First-principles data

GGA-PBEsol gives the neutral phosphorus self-interstitial in In4Ga3P2As5 [R3m] (42-atom cell) (remark: doubtful: the moment doesn't fit the electron count, so bands are partly filled on this k-mesh) a net spin magnetisation per cell of 0.581 μB and a largest single-site spin moment (m_max) of 0.097 μB. GGA-PBEsol predicts that HfMnPd14 [P4/mmm] has an a-axis length of 5.505 Å and a cell length c of 7.794 Å. HSE predicts that a neutral missing germanium atom (site 4 of 5) in Ge5Se2Te3 [Cm] (30-atom cell) has a calculated energy separation between the highest filled and lowest empty states of 0.000 eV. WC gives Ca4PtAu [C2/c] (remark: doubtful: it includes the strain energy of another functional's geometry) a formation energy per atom of -0.66 eV atom⁻¹. HSE predicts that the (11-20) surface of ScAu2AgGa2 [P-3m1] (8.9 Å film) has an electron work function of 4.38 eV. GGA-PBEsol predicts that a film, in (10-10) orientation, of VAl5 (about 13 Å thick ({11-20} on the underlying hexagonal axes), with Ga for the outermost Al) has an average DOS within approximately ±0.2 eV of the Fermi level of 0.505 states/eV per atom, a near-E_F spin polarization of -11.94 % and a largest single-site spin moment (m_max) of 2.067 μB. r2SCAN+SOC predicts that a neutral missing thallium atom (site 1 of 3) in Sr5Tl3 [Fmmm] (32-atom cell, Tl-rich) (remark: doubtful: it includes the strain energy of another functional's geometry) has a defect formation enthalpy ΔH_f of 1.54 eV. GGA-PBEsol gives a phosphorus atom occupying an oxygen lattice site (4-fold site) in La2MoO6 [I4_1/acd] (1 in 24) (remark: doubtful) a substitution energy of 7.65 eV.